Calculated properties

monoclinic YSbSe3 [P21/m]; r2SCAN+rVV10; K_0 32 GPa
orthorhombic TiCo3Zn2 [Cmmm]; DFT (r2SCAN); K_0 147 GPa